Simulation summary

- the aqueous equilibrium [TiOCl3(OH)]²⁻ + Cl⁻ + H⁺ ⇌ [TiOCl4(H2O)]²⁻: PBE0-D3(BJ)/SMD//B3LYP-D4 with 12 explicit outer waters (remark: not checked against measurements, and ωB97M-V/SMD's mean absolute error on binding constants is 1.8 log units) log10 of the equilibrium constant at 25 °C -1.6
- gas-phase DEA reaction IrBr$_{4}$ + e⁻ → IrBr$_{3}$⁻ + Br: ωB97M-V//ωB97X-D3(BJ) (remark: not checked against measurements; a ground state's spin is unsure) thermochemical threshold energy at 0 K -1.89 eV
- Li + Pd system (two neutral atoms in free space), lowest-energy state found, with respect to the isolated atoms: scalar-relativistic LDA (remark: not checked against measurements) interaction energy (0.8 Å apart) 60.28 eV, interaction energy (0.9 Å apart) 36.05 eV, interaction energy (1 Å apart) 21.32 eV, interaction energy (1.1 Å apart) 12.40 eV, interaction energy (1.2 Å apart) 6.998 eV, interaction energy (1.3 Å apart) 3.686 eV
- wurtzite ZnO (space group P63mc), Mg on Zn's site next to a vacancy of Zn, charge 0, spin 1, about C1 symmetry, nucleus: Zn with 4 O at 1.94 to 2.01 Å, 5.31 Å from the atom with the most spin: HSE06 (remark: the isotropic part lacks core polarization) principal ⁶⁷Zn hyperfine value (smallest in size) -7.68 MHz, principal ⁶⁷Zn hyperfine value (middle in size) -8.42 MHz, principal ⁶⁷Zn hyperfine value (largest in size) -10.5 MHz
- gaseous V(O)H2⁺, triplet, rearranged, cation of: dihydridooxovanadium: ωB97X-D3(BJ) V-O distance 1.524 Å, shortest V-H distance 2.104 Å
- a-SiOC (9 at.% C, H-free, Si$_{42}$C$_{10}$O$_{64}$ supercell), one Ne atom, most stable location in one simulation box, center-to-nearest-atom distance in undisturbed glass: 3.03 Å, shortest contact: Ne···O 3.04 Å: r2SCAN on r2SCAN+rVV10 geometries (remark: not checked against measurements; the glass is a bond-switching model) solution energy (from the free gas, negative if bound) -0.05 eV
- glassy AlN, one Ne atom, bottleneck in one glass model, ring made of 4 Al and 4 N atoms, centred 1.85 Å from the nearest unperturbed host atom, closest guest–host contact Ne–Al at 1.99 Å, transition-state structure: r2SCAN+rVV10 (remark: a learned potential made the glass; bonds of the glass change) harmonic wavenumber of the guest with the glass held still (highest mode) 530 cm-1, harmonic wavenumber of the guest with the glass held still (2nd highest mode) 410 cm-1
- adsorbed Al(N(CH$_{3}$)$_{2}$)2[MeC(NMe)2] on the aluminum/nickel-terminated (110) surface of NiAl, Me-amd: N,N'-dimethylacetamidinate: detailed balance with unit sticking on rev-vdW-DF2 (remark: this method missed its lab check on binding energies) log10 of the desorption rate constant in s⁻¹ (200 °C) 0.2, log10 of the desorption rate constant in s⁻¹ (300 °C) 4.2, log10 of the desorption rate constant in s⁻¹ (400 °C) 7.1
- cyclo[CH$_{2}$CH$_{2}$CH$_{2}$CHCHCH](ads) on Mo$_{3}$Si(110), Si-terminated: r2SCAN+rVV10//rev-vdW-DF2 (remark: the same calculation in rev-vdW-DF2 missed its lab check) formation energy (against CH4(g) and H2(g)) 5.26 eV
- amorphous In-Zn-O with In:Zn = 1:2, In atom (bonded to 5 O; 2.72 Å from the defect) at an O vacancy holding one H (charge +1; as H on metal; the missing O was bonded to 3 In and 1 Zn; nearest metals Zn at 2.1 Å, In at 2.1 Å, In at 2.6 Å, In at 3.1 Å and In at 3.2 Å): r²SCAN (remark: such values missed their lab check, which had only other elements; a learned potential made the glass) quadrupole coupling C_Q of ¹¹⁵In 188 MHz, field-gradient asymmetry η 0.78
- Si–Si bond scission by HF$_{2}$⁻ in water for the silicon model cluster SiH$_{2}$(OH)–SiH$_{3}$, extra explicit waters: 3, etchant: 1 M, mechanism: associative: r2SCAN-D4/SMD//B3LYP-D4 (remark: this method missed its lab check) Gibbs energy barrier at 25 °C (largest rise from the reactants or any minimum reached first) 56.0 kJ/mol, log10 of the Eyring rate per bond in s⁻¹ (25 °C, 1 mol/L of etchant) 3.0
- Be atom occupying the B lattice site of a freestanding h-BN single layer: HSE06 (remark: depends on the cell's size; the conduction band edge is a weakly bound state; such values missed their lab check) transition level below conduction band (+1/0) 6.10 eV